First-principles data

Calculations on BaLa2O3 in P-3m1 with r2SCAN-L yield a density of states within about 0.2 eV of the Fermi energy of 0.381 states/eV per atom. With MS2, we obtain for Ag7Pt in Fm-3m a density of states within about 0.2 eV of the Fermi energy of 0.231 states/eV per atom. With DFT (r2SCAN), we obtain for chromium phosphide in Cmcm a density of states within about 0.2 eV of the Fermi energy of 0.849 states/eV per atom and a Fermi velocity averaged over the Fermi surface of 2.708 10⁵ m/s. With r2SCAN-L, we obtain for LaPtSiN in P4/nmm a density of states within about 0.2 eV of the Fermi energy of 0.414 states/eV per atom. Calculations on V5Ni in Cmmm (lattice fixed to that of V5Pt) with DFT-PBEsol yield a density of states within about 0.2 eV of the Fermi energy of 1.212 states/eV per atom. Calculations on Mn2InP2 in Cmmm (on the lattice of Mn2InB2) with DFT (r2SCAN) yield a density of states within about 0.2 eV of the Fermi energy of 0.409 states/eV per atom. Calculations on Ge2C in I-4m2 with WC yield a density of states within about 0.2 eV of the Fermi energy of 0.069 states/eV per atom. Calculations on ordered Hf0.5Ti0.5SeTe in Pm with OFR2 yield a density of states within about 0.2 eV of the Fermi energy of 0.300 states/eV per atom. Calculations on Ba2AgCu in R3m with HISS yield a density of states within about 0.2 eV of the Fermi energy of 0.603 states/eV per atom and a Fermi velocity averaged over the Fermi surface of 4.409 10⁵ m/s. With rev-vdW-DF2, we obtain for ordered Ba0.5Sr0.25Ca0.25 in F-43m a density of states within about 0.2 eV of the Fermi energy of 1.546 states/eV per atom. Calculations on CdSc2ZrO in P4/mmm (lattice fixed to that of MgSc2ZrO) with DFT (LDA) yield a density of states within about 0.2 eV of the Fermi energy of 0.515 states/eV per atom. With DFT-PBEsol, we obtain for Y3SbTe2 in P-3m1 a density of states within about 0.2 eV of the Fermi energy of 0.481 states/eV per atom, a VRH shear modulus G of 31.70 GPa, a VRH Young's modulus of 82.15 GPa, an elastic constant C11 of 109.2 GPa, an elastic constant C12 of 36.28 GPa and an elastic constant C13 of 56.07 GPa. Calculations on YAuOS in R-3m with DFT-PBEsol yield a density of states within about 0.2 eV of the Fermi energy of 0.169 states/eV per atom. Calculations on Pt3Pd3Ge2Si in Amm2 with LAK yield a density of states within about 0.2 eV of the Fermi energy of 0.238 states/eV per atom. With DFT (LDA), we obtain for Mg3Pd2Cu in P4/mmm a density of states within about 0.2 eV of the Fermi energy of 0.330 states/eV per atom. Calculations on Y2Ir2Cu in Immm (-1.5% uniaxial strain along [010]) with DFT-PBEsol yield a density of states within about 0.2 eV of the Fermi energy of 0.639 states/eV per atom, a ΔE vs. the undeformed cell of 1.920 meV/atom and an applied uniaxial stress (σ > 0 for tension) of -2.114 GPa. Calculations on ScMgAl in Imma with hybrid DFT (HSE06) yield a density of states within about 0.2 eV of the Fermi energy of 0.635 states/eV per atom, a VRH shear modulus G of 47.61 GPa, a VRH Young's modulus of 115.7 GPa, a Poisson's ratio from the Hill-averaged bulk and shear moduli of 0.215, a v_L (polycrystal) of 7.081 km s⁻¹ and a transverse elastic wave velocity in the polycrystal of 4.268 km s⁻¹. With DFT (LDA), we obtain for TaNbWSi6 in Fmm2 a density of states within about 0.2 eV of the Fermi energy of 0.264 states/eV per atom. Calculations on DyMn2Si2 in I4/mmm with TM yield a density of states within about 0.2 eV of the Fermi energy of 1.020 states/eV per atom, a spin polarization near E_F of -58.05 % and a largest on-site spin moment of 4.624 μB. Calculations on ordered TiIn0.5Ga0.5 in P4/mmm (lattice fixed to that of Ti2InAl) with DFT-PBEsol yield a density of states within about 0.2 eV of the Fermi energy of 0.741 states/eV per atom, a Fermi velocity averaged over the Fermi surface of 3.359 10⁵ m/s, an orientationally averaged unscreened plasma frequency of 4.097 eV, a free-carrier plasma energy in the ab plane of 4.726 eV, a Drude plasma energy ħω_p along the c axis of 2.387 eV and a directionally averaged resistivity–mean free path product of 11.56 10⁻¹⁶ Ω m². With hybrid DFT (HSE06), we obtain for CaScLi2Ga2 in P-3m1 ((0001) in-plane biaxial strain of +3%) a density of states within about 0.2 eV of the Fermi energy of 0.476 states/eV per atom, a ΔE vs. the undeformed cell of 13.87 meV/atom and a mean in-plane stress σ_∥ (positive = tensile) of 3.302 GPa. With DFT-PBEsol, we obtain for V5Os in Cmmm a density of states within about 0.2 eV of the Fermi energy of 0.973 states/eV per atom, a VRH shear modulus G of 77.91 GPa, a VRH Young's modulus of 210.9 GPa, a Poisson's ratio from the Hill-averaged bulk and shear moduli of 0.353, a v_L (polycrystal) of 6.014 km s⁻¹ and a transverse elastic wave velocity in the polycrystal of 2.864 km s⁻¹. Calculations on Na2FeO2 in P-3m1 with DFT (r2SCAN) (remark: not the ground state) yield a density of states within about 0.2 eV of the Fermi energy of 0.386 states/eV per atom, a spin polarization near E_F of -79.97 % and a largest on-site spin moment of 3.971 μB. Calculations on TiAgCuSn in F-43m with vdW-DF2 yield a density of states within about 0.2 eV of the Fermi energy of 1.138 states/eV per atom, a Fermi velocity averaged over the Fermi surface of 2.159 10⁵ m/s, an elastic constant C11 of 58.48 GPa, an elastic constant C12 of 77.12 GPa and an elastic constant C44 of 15.43 GPa. With N12, we obtain for Ca2PdCuAl4 in Amm2 a density of states within about 0.2 eV of the Fermi energy of 0.395 states/eV per atom. Calculations on Zr2N2Te in P63/mmc with DFT (LDA) yield a density of states within about 0.2 eV of the Fermi energy of 0.120 states/eV per atom. Calculations on BaLa2Cu in P4mm (on the lattice of BaLa2Ag) with r2SCAN+SOC yield a density of states within about 0.2 eV of the Fermi energy of 1.351 states/eV per atom and a Fermi velocity averaged over the Fermi surface of 2.631 10⁵ m/s. Calculations on RuNiSn4 in R-3m with DFT (r2SCAN) yield a density of states within about 0.2 eV of the Fermi energy of 0.443 states/eV per atom. Calculations on Ti2Ru3Al in P4/mmm with optB88-vdW yield a density of states within about 0.2 eV of the Fermi energy of 0.408 states/eV per atom. With SG4, we obtain for MoRu3Ge2 in P4/mmm a density of states within about 0.2 eV of the Fermi energy of 0.546 states/eV per atom, a VRH shear modulus G of 115.1 GPa, a VRH Young's modulus of 302.2 GPa, an elastic constant C11 of 457.0 GPa, an elastic constant C12 of 140.2 GPa and an elastic constant C13 of 206.0 GPa. With hybrid DFT (HSE06), we obtain for TiWSe2Te2 in P-6m2 (lattice fixed to that of NbWSe2Te2) a density of states within about 0.2 eV of the Fermi energy of 0.193 states/eV per atom. With DFT-PBEsol, we obtain for BaPdSi3 in I4mm a density of states within about 0.2 eV of the Fermi energy of 0.361 states/eV per atom, an orientationally averaged unscreened plasma frequency of 4.901 eV, a free-carrier plasma energy in the ab plane of 5.380 eV, a Drude plasma energy ħω_p along the c axis of 3.762 eV, a directionally averaged resistivity–mean free path product of 15.45 10⁻¹⁶ Ω m² and a basal-plane ρλ of 13.23 10⁻¹⁶ Ω m².